Computed values

beryllium telluride (BeTe) (F-43m), under (111)[-1-12] shear, all other stress components relaxed; RPBE; true (Cauchy) shear stress when sheared by 1.4%: 0.48 GPa; true (Cauchy) shear stress when sheared by 3.5%: 1.23 GPa; true (Cauchy) shear stress when sheared by 7%: 2.55 GPa; true (Cauchy) shear stress when sheared by 10.5%: 3.92 GPa; true (Cauchy) shear stress when sheared by 14%: 5.32 GPa; true (Cauchy) shear stress when sheared by 17.5%: 6.68 GPa